Crystal & Symmetry & Functional & Result \\
\hline
PdZrO4 & P2/c, no. 13 & r²SCAN & ρ 6.26 g/cm3; decomposition energy ΔEd (compound minus competing phases) 100 meV per atom; cohesive energy Ec 5.52 eV per atom \\
PbBiAl2O5F & P42/m, no. 84 & r²SCAN & ρ 7.27 g/cm3; decomposition energy ΔEd (compound minus competing phases) 88 meV per atom; cohesive energy Ec 5.16 eV per atom \\
Rb2MoS4 & Pnma & r2SCAN+rVV10 & heat of formation -1.14 eV per atom \\
Cu2HfI6 & P21/c, no. 14 & r2SCAN+rVV10 & volume 35.1 Å^3/atom \\